Within rev-vdW-DF2, the reaction Ir(MeCp)(cod)* + O* → Ir(cyclo[C(CH2)CHCHCHCH])(cod)* + OH* on Ir(211) precovered with 7.7 O per nm² (1.82 nm² cell, cod: 1,5-cyclooctadiene) (remark: this method missed its lab check on clean surfaces' barriers; it binds differently on the clean surface; the clean surface's cell may differ in width) is found to have a difference in gas-referenced transition-state energy between the covered and clean surfaces (covered − clean) of 3.00 eV.
Within RPBE//rev-vdW-DF2, the reaction Rh(acac)(cod)* → Rh(acac)* + cod* on Rh(111) precovered with 5.7 CO per nm² (1.57 nm² cell, acac: acetylacetonate, cod: 1,5-cyclooctadiene) (remark: the clean surface's value is doubtful; only an estimate, as no saddle converged; it binds differently on the clean surface) is found to have a difference in gas-referenced transition-state energy between the covered and clean surfaces (covered − clean) of 1.31 eV.
Within optB88-vdW//rev-vdW-DF2, the surface reaction CH₃OH(ads) → CH₃O(ads) + H(ads) on Cp-covered Ru(0001) (1.3 Cp nm⁻²) (supercell area of 1.59 nm²) (remark: the same calculation in rev-vdW-DF2 missed its lab check on clean surfaces' barriers; the clean surface's cell may differ in width) is found to have a difference in gas-referenced transition-state energy between the covered and clean surfaces (covered − clean) of -0.06 eV.
the reaction Mo(PhEt)2* → Mo(PhEt)* + PhEt* on Mo(110) precovered with 1.1 PhEt per nm² (1.75 nm² cell, PhEt: ethylbenzene) was studied in rev-vdW-DF2 (remark: this method missed its lab check on clean surfaces' barriers; the clean surface's value is doubtful; only an estimate, as no saddle converged), where its difference in gas-referenced transition-state energy between the covered and clean surfaces (covered − clean) equals 0.41 eV.
Within optB88-vdW//rev-vdW-DF2, the elementary step Co(CO)₄* → Co(CO)₃* + CO* on the Co/Si termination of CoSi(100) in the presence of 13.7 preadsorbed Si atoms/nm² (supercell area of 1.17 nm²) (remark: the same calculation in rev-vdW-DF2 missed its lab check on clean surfaces' barriers; the saddle has no imaginary mode on a rigid slab; the surface itself rearranges; the clean surface's value is doubtful) is found to have a difference in gas-referenced transition-state energy between the covered and clean surfaces (covered − clean) of 0.72 eV.
Within rev-vdW-DF2, the reaction Cu(hfac)(vtms)* → Cu(CF3C(O)CC(CF3)O)(vtms)* + H* on Al-terminated θ-CuAl2(001) precovered with 15.9 Al per nm² (1.83 nm² cell, hfac: hexafluoroacetylacetonate, vtms: vinyltrimethylsilane, SiC5H12) (remark: this method missed its lab check on clean surfaces' barriers; the barrier may be far too high, as the path may not begin at the reactant's lowest pose; the clean surface was searched harder than the layer) is found to have a difference in gas-referenced transition-state energy between the covered and clean surfaces (covered − clean) of 1.16 eV.